Calculated properties

We ran G0W0@r²SCAN on KBa2AgO4 [I4/mmm, tetragonal] and found that its computed direct–fundamental quasiparticle gap difference (G₀W₀, electron–hole interaction neglected) is 0.00 eV.
We ran G0W0@r²SCAN on RuCd2H6 [R-3, rhombohedral] and found that its computed direct–fundamental quasiparticle gap difference (G₀W₀, electron–hole interaction neglected) is 0.20 eV.
When Rb2Ge2Si2O7 [P-3m1, trigonal] is calculated with G0W0@r²SCAN, the computed direct–fundamental quasiparticle gap difference (G₀W₀, electron–hole interaction neglected) is 0.26 eV.
We ran G0W0@r²SCAN on CsInSiF6 [F-43m, cubic] and found that its computed direct–fundamental quasiparticle gap difference (G₀W₀, electron–hole interaction neglected) is 0.21 eV.
We ran G0W0@r²SCAN on Rb3Ga4AsBr12 [I23, cubic] and found that its computed direct–fundamental quasiparticle gap difference (G₀W₀, electron–hole interaction neglected) is 0.00 eV.
When CsPb2Nb3O10 [Pmc21, orthorhombic] is calculated with G0W0@r²SCAN, the computed direct–fundamental quasiparticle gap difference (G₀W₀, electron–hole interaction neglected) is 0.51 eV.
We ran G0W0@r²SCAN on CaPbClF3 [P4/nmm, tetragonal] and found that its computed direct–fundamental quasiparticle gap difference (G₀W₀, electron–hole interaction neglected) is 0.24 eV.
We ran G0W0@r²SCAN on Na2MgSnS4 [P2/m, monoclinic] and found that its computed direct–fundamental quasiparticle gap difference (G₀W₀, electron–hole interaction neglected) is 0.16 eV.
We ran G0W0@r²SCAN on LiPHF5 [P1] and found that its computed direct–fundamental quasiparticle gap difference (G₀W₀, electron–hole interaction neglected) is 0.02 eV.
We ran G0W0@r²SCAN on ScInBr6 [R3] and found that its computed direct–fundamental quasiparticle gap difference (G₀W₀, electron–hole interaction neglected) is 0.00 eV.
We ran G0W0@r²SCAN on GaBF4 [Pbcn, orthorhombic] and found that its computed direct–fundamental quasiparticle gap difference (G₀W₀, electron–hole interaction neglected) is 0.13 eV.
When Cs2(CN)(N3) [Pnma, orthorhombic] is calculated with G0W0@r²SCAN, the computed direct–fundamental quasiparticle gap difference (G₀W₀, electron–hole interaction neglected) is 0.00 eV.
When TlBa2NbO6 [Fm-3m] is calculated with G0W0@r²SCAN, the computed direct–fundamental quasiparticle gap difference (G₀W₀, electron–hole interaction neglected) is 0.15 eV.
We ran G0W0@r²SCAN on ZnC2PH6Cl [Cmc21] and found that its computed direct–fundamental quasiparticle gap difference (G₀W₀, electron–hole interaction neglected) is 0.09 eV.
We ran G0W0@r²SCAN on α-NaOH [Cmcm] and found that its computed direct–fundamental quasiparticle gap difference (G₀W₀, electron–hole interaction neglected) is 0.00 eV.
We ran G0W0@r²SCAN on SrHfSeS2 [Pnma, orthorhombic] and found that its computed direct–fundamental quasiparticle gap difference (G₀W₀, electron–hole interaction neglected) is 0.00 eV.